ZnTe, (10-10) film, about 11 Å thick, with O for the outermost Te
functional: PBE+D3
conduction band minimum below the vacuum level: 4.58 eV

HfWC (space group P3m1), (11-20) surface, 4.6 Å film
functional: GGA-PBEsol
mean distance to the closest neighbouring atom: 2.086 Å
film thickness t from the outermost nuclear positions: 3.141 Å
shortest interatomic distance: 2.007 Å

zinc blende ZnO, (110) facet, 9.7 Å slab
functional: Tersoff (force field)
surface energy σ: 0.65 J m-2

Al2AsPO8 (space group I-4), neutral O vacancy (site 4 of 4), 24-atom cell
functional: HSE06@PBE
theoretical largest energy gap near the Fermi level: 6.341 eV
theoretical highest occupied to lowest unoccupied eigenvalue gap: 6.341 eV